First-principles data

With r2SCAN meta-GGA, we obtain for the (10-1) surface plane of Cs3Au3Bi2 [P2_1/m] a specific surface energy of 0.16 J m-2.
With r²SCAN+U, we obtain for Li3Ni2RuO6 [Fddd] a shear elastic modulus of 74 GPa and a Young's modulus (Y) of 187 GPa.